compound & space group & system & functional & remark & calculated band-gap energy [eV] & expt. \\
\hline
Au$_3$Cu & No. 139 & - & LDA (VWN) & - & 0.00 & Au3Cu (ordered L1_2, Pm-3m): band gap 0 eV (metallic, no gap) \\
Ta$_3$TiC$_4$ & - & (11-20) film, roughly 8 Å in thickness, a {110} face of the cubic parent, outermost tantalum substituted with vanadium & PBEsol & - & 0.00 & - \\
TaNbWMo & - & (110) film, thickness ≈ 9 Å, Cu substituted for the outermost Mo & HSE06 & - & 0.00 & - \\
YRh$_2$B$_2$C & No. 139 & (100) slab, slab thickness = 9.4 Å & rev-vdW-DF2 & - & 0.00 & - \\
LiCd$_3$Ti$_4$Al$_4$Ga$_4$ & No. 42 & - & PBEsol & - & 0.00 & - \\
YRu4P2 & P42/mnm & - & HSE12s & - & 0.00 & - \\
La$_2$RhSn$_4$ & No. 38 & (010) slab, slab thickness = 9.2 Å & optB88-vdW & - & 0.00 & - \\
ZnAl$_3$ & - & (110) film, roughly 8 Å in thickness, a {100} face of the cubic parent, outermost aluminum substituted with cadmium & rev-vdW-DF2 & - & 0.00 & - \\
SnAsTe3 & R3m & sheet, 2 layers & vdW-DF2 & - & 0.00 & - \\
Ag$_3$ZnIn$_3$ & No. 194 & (0001) slab, slab thickness = 8.9 Å & r2SCAN+D3(BJ)-ATM & - & 0.00 & - \\
Hf$_5$TaRu$_6$ & No. 71 & (001) slab, slab thickness = 20.3 Å & r2SCAN & - & 0.00 & - \\
TiNi$_2$Cu & No. 123 & (110) slab, slab thickness = 4.3 Å & HSE06 & - & 0.00 & - \\
TeSe$_2$ & No. 12 & sheet, 3L & rVV10 & - & 0.43 & - \\
CaY$_3$ & No. 187 & (11$\bar{2}$0) slab, slab thickness = 3.6 Å & HSE06 & - & 0.00 & - \\
Ba$_2$Y$_2$O$_5$ & No. 12 & (010) slab, slab thickness = 8.5 Å & r2SCAN+SOC & - & 2.88 & - \\
AgInSe$_2$ & No. 43 & - & WC & - & 0.00 & AgInSe2 (chalcopyrite, I-42d): band gap 1.24 eV (direct) \\
Li$_4$H$_{16}$AsP$_3$C$_4$O$_{12}$ & No. 1 & - & M06 & - & 7.64 & - \\
Ag$_4$In & No. 166 & - & HSE06 & - & 0.00 & - \\
Pt$_4$CuSn & No. 12 & (010) slab, slab thickness = 9.4 Å & HSE12s & - & 0.00 & - \\
NiB & No. 141 & (110) slab, slab thickness = 4.1 Å & r2SCAN & - & 0.00 & bulk NiB (Cmcm): band gap 0 eV (metallic, no gap) \\
rock-salt CdO & - & - & HSE06 & doubtful & 0.89 & optical gap 2.1 eV (mostly optical data, may exceed electronic gap) \\
HfGaAl & No. 129 & (100) slab, slab thickness = 9.6 Å & r2SCAN & - & 0.00 & - \\
Na$_2$Li$_2$PbSb$_2$ & - & (10-11) film, ca. 8 Å thick, in the ordered crystal's own setting & HSEsol & - & 0.71 & - \\
TaVWSi$_6$ & No. 42 & (010) slab, slab thickness = 7.9 Å & HSE06 & - & 0.00 & - \\